Simulation summary

[ωB97M-V/SMD//B3LYP-D4] transition state in the aqueous cleavage of the Ge-Si bond of GeH2(SiH3)-SiH3 (a cluster model of SiGe) by H2F3⁻, 3 further explicit waters, etchant at 1 mol/L, direct path with no adduct; at this point: Ge-F forms, Ge-Si breaks and 2 H transfers: Ge-Si Wiberg bond order (bond to the leaving group) = 0.14, IAO charge on the central Ge atom = 0.63 e, IAO charge q(Si) of the leaving atom = -0.06 e, Wiberg bond order (WBO) of the forming germanium–fluorine bond = 0.51
[ωB97M-V/SMD//B3LYP-D4] the third transition state in the aqueous oxidation of the Ge-Si bond of Ge(SiH3)(OH)2-SiH3 (a cluster model of SiGe) by HO2⁻, 3 further explicit waters, etchant at 1 mol/L, multistep oxidation; at this point: Ge-Si breaks: Ge-Si Wiberg bond order (bond to the leaving group) = 0.30, IAO charge on the central Ge atom = 0.52 e, IAO charge q(Si) of the leaving atom = 0.88 e
[ωB97M-V/SMD//B3LYP-D4] the second intermediate in the aqueous oxidation of the Ge-Si bond of Ge(SiH3)F2-SiH3 (a cluster model of SiGe) by peracetic acid, 3 further explicit waters, etchant at 1 mol/L, multistep oxidation; at this point: with the bond broken and nothing in its place: Ge-Si Wiberg bond order (bond to the leaving group) = 0.25, IAO charge on the central Ge atom = 0.59 e, IAO charge q(Si) of the leaving atom = 0.89 e